{"formula": "orthorhombic ZrV3B4", "sg": "Pmm2, No. 25", "xc": "PBEsol", "volume [Å^3/atom]": 10}
{"formula": "KAgZrF6", "sg": "P312", "case": "at 5 GPa", "xc": "SCAN+rVV10", "volume [Å^3/atom]": 15}
{"formula": "rhombohedral Ba2Pt3", "sg": "R-3m, No. 166", "xc": "r2SCAN+SOC", "formation energy per atom [eV per atom]": -0.7}
{"formula": "orthorhombic BaPtCdSn2", "sg": "Imm2, No. 44", "xc": "optB88-vdW", "electronic density of states near the Fermi level (within about 0.2 eV) [states/eV per atom]": 0.472}
{"formula": "Sr3SSe2", "sg": "P-3m1", "case": "+1% uniaxial strain along [1-100], other dimensions held", "xc": "HSE06", "⟨d_NN⟩ [Å]": 3.090, "distance from sulfur to the closest atom in its first coordination shell [Å]": 3.055, "maximum distance from S to its first-shell neighbors [Å]": 3.074}
{"formula": "AgInSnSe4", "sg": "I-4", "xc": "r2SCAN+SOC", "formation energy per atom [eV per atom]": -0.5}
{"formula": "D019 Fe3Sn", "sg": "P63/mmc", "xc": "r2SCAN", "lattice constant a [Å]": 5.484, "unit-cell edge length c [Å]": 4.353, "ρ [g/cc]": 8.384, "⟨d_NN⟩ [Å]": 2.545, "distance from tin to the closest atom in its first coordination shell [Å]": 2.746, "maximum distance from Sn to its first-shell neighbors [Å]": 2.784, "experimental value": "a = 5.458, c = 4.361 Å (Ni3Sn type (D0_19), X-ray diffraction)"}
{"formula": "tetragonal LiSrAs", "sg": "P4/nmm, No. 129", "case": "constrained to the LiSrP lattice", "xc": "HSE06", "computed minimum vertical band gap [eV]": 1.312}
{"formula": "orthorhombic CsPSSe2", "sg": "Immm, No. 71", "case": "+1.6% [100] uniaxial strain, lateral dimensions fixed", "xc": "HSE06", "computed minimum vertical band gap [eV]": 2.463, "strain-induced change in total energy [meV per atom]": 0.505, "axial stress under uniaxial loading (tensile positive) [GPa]": 0.273}
{"formula": "monoclinic ZnSnAsSb", "sg": "Cc, No. 9", "xc": "HSE06", "volume [Å^3/atom]": 28}
{"formula": "orthorhombic Ta3Nb2Mo", "sg": "Cmmm, No. 65", "xc": "TM", "volume [Å^3/atom]": 17}
{"formula": "triclinic Hf2S4Br3Cl", "sg": "P1, No. 1", "xc": "BEEF-vdW", "volume [Å^3/atom]": 28}